DFT results

compound & space group & case & theory & remark & surface energy γ [J/m2] \\
\hline
Fe3Si4 & C2/m & (010) surface, 7.2 Å film & MS1 & doubtful: it includes the strain energy of another functional's geometry & 1.91 \\
SrAuAs & P63/mmc & (11-20) surface, 4.5 Å film & r2SCAN meta-GGA & - & 0.82 \\
TiNbMoZn & P4mm, #99 & (110) surface plane, 9.2 Å film & DFT-LDA & doubtful: it includes the strain energy of another functional's geometry & 2.58 \\
Na$_{2}$CrF$_{4}$ & P2$_{1}$/c, #14 & (010) surface plane, 18.7 Å film & SCAN+rVV10 & doubtful: it includes the strain energy of another functional's geometry & 0.53 \\